Calculated properties

At the HSE06@PBE level, the (0001) surface of Sr3AlN3 (P63/m) (13.3 Å film) shows an ionization potential of 4.15 eV. At the HSE06@PBE level, a (010)-oriented In2GaAl2As5 surface (Cm, monoclinic) (t_film = 4.1 Å) shows an ionization potential of 5.71 eV. At the DFT-PBEsol level, a 2D form of BiSbOS2 (remark: doubtful) shows an ionization potential of 4.88 eV. According to DFT (LDA), a 2D form of BiSbS3 (P2_1/m, monoclinic) (3 monolayers) has an ionization potential of 6.00 eV. According to DFT-PBE, a (0001)-oriented hexagonal LaCl3 surface (t_film = 4.3 Å) has an ionization potential of 8.35 eV. At the DFT (LDA) level, a 2D form of InTe (P6_3/mmc, hexagonal) (1 ML) shows an ionization potential of 5.32 eV. At the TPSS level, the (110) surface of Pb2TeS (P4/mmm) (6.3 Å film) shows an ionization potential of 4.51 eV. At the HSE06@PBE level, a (0001)-oriented phenacite-type Ge3N4 surface (t_film = 4.7 Å) shows an ionization potential of 6.93 eV. According to r2SCAN+D4, the (111) surface of CaF2 (Fm-3m) (12.6 Å film) has an ionization potential of 8.51 eV. As measured, CaF2 (Fm-3m) has an ionisation energy of 11.96 eV (printed as work function, Fermi energy plus half the gap). According to rVV10, the (010) surface of In2GaAsSb2 (Imm2) (20.2 Å film) has an ionization potential of 4.62 eV. According to DFT-HSE06, a 2D form of ZrPtSe4 has an ionization potential of 5.22 eV. At the HSE06@PBE level, a (110)-oriented Na2PtH6 surface (Fm-3m, cubic) (t_film = 10.2 Å) shows an ionization potential of 6.94 eV.